Calculated properties

* thermal ALD of NiAl on Al-terminated NiAl(100) from NiCp(NO), then Al(CH3)3, then H2, doses: 10 Pa for 2 s then 100 Pa for 10 s then 100 Pa for 10 s, with 5 s purges: a mean-field microkinetic model on rev-vdW-DF2 (worse than guessing on published processes) (remark: this model missed its lab check; growth from the precursor alone may be false; the precursor already loosens a ligand as it lands; the model has no sink for the precursor's carbon, so any that stays limits growth; saturation is unsure, as dense layers rebuild the surface; the cycles deposit an excess of the co-reactant's metal, with solid AlN favoured; the co-reactant alone keeps depositing its own metal) net Al gain per ALD cycle at a substrate temperature of 400 °C 2.1 atoms/nm², net Ni gain per ALD cycle at a substrate temperature of 400 °C 0.011 atoms/nm²
* α-cristobalite SiO<sub>2</sub>(101) with a single-silanol density of 4.9 nm⁻², band of the bend of OH bonded to Si (the higher in wavenumber of 2 such; one mode per cell) at the reacting site before the step In-O-H* + HfCl4 → In-O-HfCl3* + HCl (earlier: InMe3 binds at O-H and loses Me as CH4, then H2O replaces the grafted group's Me with OH, releasing CH4 (twice)), cell covering 1.6 square nanometres: rev-vdW-DF2 (remark: not checked against measurements) out-of-plane IR intensity per cell 10 km/mol